{"compound": "Cs2PaU2S6", "space_group": "C2/m", "method": "r2SCAN+rVV10", "5f orbital population per U atom (occupied states)": 3.1, "normalized first moment of the occupied U 5f projected density of states about the VBM [eV]": -0.57, "3p orbital population per S atom (occupied states)": 4.6, "normalized first moment of the occupied S 3p projected density of states about the VBM [eV]": -3.66}
{"compound": "YNi3Zn9", "space_group": "C2/m", "method": "DFT-r2SCAN", "unscreened Drude plasma frequency ħω_p [eV]": 4.30, "minimum unscreened plasma energy over polarizations [eV]": 4.00, "ħω of the lowest plasmon [eV]": 13.14, "−Re(ε)/Im(ε) at a wavelength of 633 nm": 0.27, "fraction of incident sunlight absorbed by an opaque specimen [%]": 34, "luminous transmittance of a 10 nm thick film [%]": 24}
{"compound": "RhZrSi", "space_group": "P-62m, no. 189", "method": "DFT-r2SCAN", "average interband ε₂ between 800 and 2500 nm": 28}
{"compound": "TiIrSn", "space_group": "Pnma", "method": "DFT-r2SCAN", "mean Bader effective charge QB of Ti [e]": 1.38, "mean Bader effective charge QB of Ir [e]": -1.40, "mean Bader effective charge QB of Sn [e]": 0.01}
{"compound": "MnYbO4", "space_group": "I41/amd, no. 141", "method": "r2SCAN+U", "2p orbital population per O atom (occupied states)": 4.8, "O 2p-band center vs. EF (occupied states) [eV]": -3.41}
{"compound": "La4AsN2", "space_group": "Cmcm, no. 63", "method": "DFT-r2SCAN", "minimum La–N interatomic distance [Å]": 2.40, "minimum La–As interatomic distance [Å]": 2.99}
{"compound": "chromium mononitride (CrN)", "space_group": "I41md, no. 109", "method": "DFT-r2SCAN", "remark": "With all its spins parallel, the crystal lies 47 meV per spin above this order in r2SCAN, which is far less than in the model. So its spins don't follow the model, and none of these values can be relied on", "Curie-Weiss temperature θCW [K]": -614}
{"compound": "Ba2Pt4Sn3Bi", "space_group": "P-4m2", "method": "DFT-r2SCAN", "spectral reflectance R(λ) at 450 nm [%]": 40, "spectral reflectance R(λ) at 550 nm [%]": 58, "spectral reflectance R(λ) at 633 nm [%]": 64, "spectral reflectance R(λ) at 650 nm [%]": 64}